At the r2SCAN molecular dynamics level, the recoil ejection of H from the surface of amorphous Si2N2O with 1.7 NH2, 3.4 OH and 3.4 NH per nm² (kick along the outward normal to the H atom, which has 1 H-O bond to the surface and lies 1.06 Å below the highest atom, 1.18 nm² cell at 0 K, one trajectory after a recoil of 7.368 eV) (remark: a learned potential made the glass) shows a force pulling the H atom back toward the surface at 1.45 fs of 3.05 eV/Å, a force pulling the H atom back toward the surface at 3.05 fs of 5.61 eV/Å, a force pulling the H atom back toward the surface at 5.04 fs of 5.28 eV/Å, a force pulling the H atom back toward the surface at 9.26 fs of 1.35 eV/Å and a force pulling the H atom back toward the surface at 21.58 fs of 0.03 eV/Å.